First-principles data

Compound	Symmetry	Method	Calculated VBM–CBM gap [eV]
NaAlSe2	I-42d	GW (G₀W₀@r²SCAN)	4.56
HfZrS2	P63/mmc	r2SCAN	0.00